{"compound": "rock-salt GaN", "space_group": "Fm-3m", "system": "+1.6% uniaxial strain along [111], other dimensions held", "method": "RPBE", "calculated band gap Eg [eV]": 0.3, "experimental value": "unstrained GaN (wurtzite, P63mc): band gap 3.45 eV (298 K)"}